With DFT-r2SCAN, we obtain for Al4Li3Rh in I4/mmm a resistivity times mean free path of 14.9 10⁻¹⁶ Ω m², a resistivity times mean free path, along the best axis of 13.0 10⁻¹⁶ Ω m², a resistivity times mean free path, along the worst axis of 20.7 10⁻¹⁶ Ω m² and a spin polarisation of the current, negative for the minority spin of 0.00 %.